First-principles data

compound	symmetry	case	measured	functional	result
Ca2 N3 Ta1	C2/c	neutral nitrogen vacancy (V$_{\mathrm{N}}$)	-	r²SCAN	net magnetic moment of the vacancy supercell relative to the pristine supercell 1 Bohr magnetons
Zn24PaV15O64	Cm	-	-	r²SCAN	total magnetic moment per atom 0.00 μB/atom
Co2 Hf1 Ta3	Fmm2	-	-	r²SCAN	ΔE$_{ads}$(H$_{2}$O) at the r²SCAN level -1.15 eV; ΔE$_{ads}$(NH$_{3}$) at the r²SCAN level -1.46 eV; E$_{ads}$(H$_{2}$O) − E$_{ads}$(NH$_{3}$) (r2SCAN) 0.308 eV
Ca1 N2 Ti1	P4/nmm	neutral nitrogen vacancy (V$_{\mathrm{N}}$)	-	r²SCAN	net magnetic moment of the vacancy supercell relative to the pristine supercell 0.00 Bohr magnetons
Po1 S31 Sn16	R3m	-	-	r²SCAN	rigidity modulus 29 GPa; E-modulus 71 GPa
As2 Sc5 Se1	Pnma	-	-	r2SCAN+rVV10	equilibrium crystal shape (ECS) elongation 1.06; flatness of the Wulff construction 1.07; Wulff area ratio A$_{hkl}$/A$_{total}$ for the dominant form 37 %; surface energy weighted by Wulff facet area fractions 1.263 J/m^2; formation energy of a 5-nanometer particle -1.099 eV per atom; degree of sphericity of the equilibrium crystal habit 0.94
Y3Al3Cr2O12	Ia-3d	-	-	HSE06	computed electronic band gap 4.97 eV
Ga2 O4 Sr1	P6$_{3}$22	-	-	r2SCAN+rVV10	formation energy -2.41 eV per atom
N2 Na1 Ta1	I$\bar{4}$2d	neutral tantalum vacancy (V$_{\mathrm{Ta}}$)	-	r²SCAN	net magnetic moment of the vacancy supercell relative to the pristine supercell 1 Bohr magnetons
pyrochlore-type La$_{2}$Zr$_{2}$O$_{7}$	-	-	-	HSE06	HSE06 minimum same-k energy spacing from the lowest conduction band to the next near the conduction band minimum (up to 5 eV) 0.67 eV
scheelite-type GdAsO$_{4}$	-	-	-	r²SCAN	volume per atom 12.1 Å³ per atom
In1 Se1	R$\bar{3}$m	-	In1 Se1 (phase not stated): formation enthalpy -28 kcal/mol (298 K)	r2SCAN+rVV10	formation energy -0.65 eV per atom
Cu4 Ga8 H1 Tb4	P2	spin polarization neglected	-	r²SCAN	formation energy -0.52 eV per atom
Cu16 Fe1 S32 Sn8 Zn7	I$\bar{4}$	-	-	HSE06	computed electronic band gap 1.29 eV
Co2BeSi	P4/mmm	-	-	r²SCAN	crystal density 6.84 g/cc; energy relative to competing phases 81 meV/atom; cohesive energy E$_{c}$ 4.89 eV per atom; DOS at E$_{F}$ 0.28 per eV per atom
In24IrAs7Se48	P1	-	-	r2SCAN+rVV10	rigidity modulus 9 GPa; E-modulus 25 GPa